When a (100) slab of ordered Cd₀.₆Zn₀.₄Te₀.₂Se₀.₈ (space group No. 44) is calculated with r²SCAN+rVV10, the valence band maximum below the vacuum level is 5.89 eV. When the (0001) surface of SiP (space group P63/mmc) is calculated with r²SCAN, the valence band maximum below the vacuum level is 5.80 eV. When a (112) slab of Co1 Rh1 Sc2 Te2 (space group No. 115) (nonmagnetic calculation) is calculated with r²SCAN, the valence band maximum below the vacuum level is 3.55 eV. When the (100) surface of K2Cd2(SO4)3 (space group P213) is calculated with r²SCAN, the valence band maximum below the vacuum level is 6.84 eV. When a (100) slab of N3 W1 Y1 (space group No. 33) is calculated with r²SCAN, the valence band maximum below the vacuum level is 5.53 eV. When a (111) slab of Ge1 Sr2 (space group No. 225) is calculated with r²SCAN, the valence band maximum below the vacuum level is 2.46 eV. We ran r²SCAN+rVV10 on a (100) slab of Se1 Si1 Te1 (space group No. 24) and found that its valence band maximum below the vacuum level is 5.38 eV. We ran r²SCAN on a (100) slab of Cs1 Cu1 Ge1 Se3 (space group No. 17) and found that its valence band maximum below the vacuum level is 4.20 eV. When a (101̄4) slab of B2 Mg1 O6 Si1 (space group No. 148) is calculated with r²SCAN, the valence band maximum below the vacuum level is 7.56 eV. We ran r²SCAN on the (110) surface of Ca4GeN4 (space group I-4) and found that its valence band maximum below the vacuum level is 1.75 eV. We ran r²SCAN+U on a (001) slab of Ni1 O4 Zn2 (space group No. 91) (nonmagnetic calculation) and found that its valence band maximum below the vacuum level is 5.79 eV. We ran r²SCAN on a (010) slab of Al1 Ga1 Ge1 N4 Zn1 (space group No. 7) and found that its valence band maximum below the vacuum level is 5.60 eV. We ran r²SCAN on the (100) surface of FeAl2N3 (space group I-4m2) and found that its valence band maximum below the vacuum level is 4.68 eV. When a (010) slab of Ag1 Cd1 Cs4 Sb1 Sn1 (space group No. 8) is calculated with r²SCAN+rVV10, the valence band maximum below the vacuum level is 1.56 eV. We ran r²SCAN on a (101) slab of Se1 Te8 (space group No. 5) and found that its valence band maximum below the vacuum level is 4.96 eV. We ran r²SCAN on a (001) slab of Be1 Na1 P1 (space group No. 129) and found that its valence band maximum below the vacuum level is 2.09 eV. When the (100) surface of SrBeI4 (space group I41/amd) is calculated with r²SCAN+rVV10, the valence band maximum below the vacuum level is 6.50 eV. When a (101̄1) slab of F3 In1 Zn1 (space group No. 194) is calculated with r²SCAN, the valence band maximum below the vacuum level is 5.64 eV. When a (110) slab of K1 O8 Re2 Tl1 (space group No. 2) is calculated with r²SCAN, the valence band maximum below the vacuum level is 6.54 eV. We ran r²SCAN+rVV10 on a (100) slab of In1 Li2 Sb1 (space group No. 225) and found that its valence band maximum below the vacuum level is 2.82 eV. When the (110) surface of PtSnO4 (space group P2/c) is calculated with r²SCAN, the valence band maximum below the vacuum level is 6.66 eV. We ran r²SCAN+rVV10 on the (210) surface of Ba8CuZnGa2N8 (space group Pmmm) and found that its valence band maximum below the vacuum level is 2.22 eV. When a (100) slab of Na1 Sb1 Sn1 Zn1 (space group No. 4) is calculated with r²SCAN, the valence band maximum below the vacuum level is 4.09 eV. We ran r²SCAN+rVV10 on a (112̄0) slab of Al3 Bi1 In2 Sb4 (space group No. 160) and found that its valence band maximum below the vacuum level is 4.85 eV. We ran r²SCAN+rVV10 on a (112̄0) slab of As1 Cd2 Ga1 S2 (space group No. 156) and found that its valence band maximum below the vacuum level is 5.78 eV. When a (100) slab of B2 Ge1 O12 Sc2 Zr2 (space group No. 5) is calculated with r²SCAN, the valence band maximum below the vacuum level is 7.43 eV. When a (001) slab of Cs2 Hg3 Si1 Te6 (space group No. 15) is calculated with r²SCAN, the valence band maximum below the vacuum level is 4.24 eV. When a (110) slab of Be1 F3 Li1 (space group No. 15) is calculated with r²SCAN, the valence band maximum below the vacuum level is 9.49 eV. When a (001) slab of O4 Pb2 Si1 (space group No. 14) is calculated with r²SCAN, the valence band maximum below the vacuum level is 5.27 eV. We ran r²SCAN on the (01-11) surface of SrZn2N2 (space group P-3m1) and found that its valence band maximum below the vacuum level is 3.04 eV. We ran r²SCAN on the (110) surface of Tl5TiF9 (space group Pmc21) and found that its valence band maximum below the vacuum level is 6.52 eV. We ran r²SCAN+rVV10 on a (0001) slab of Ge1 Te1 (space group No. 166) and found that its valence band maximum below the vacuum level is 4.25 eV.